Within LAK on r²SCAN geometries, cubic SrTiO3 (Pm-3m) doped with F on 2.08% of the O sites (1.0×10²¹ cm⁻³) (regularly spaced neutral dopants, constrained to the pristine r2SCAN cell, no SO coupling) (remark: not checked against measurements) is found to have a calculated E_g (undoped host) of 2.494 eV.

AlSb:O (F-43m, [O] = 1.1×10²¹ cm⁻³, 6.25% of the Sb sublattice) (dopants neutral and periodically arranged, cell fixed at undoped r2SCAN+rVV10, Wyckoff site symmetry 3m, no SOC) was studied in HSE06 on r²SCAN geometries (remark: not checked against measurements), where its calculated E_g (undoped host) equals 1.738 eV.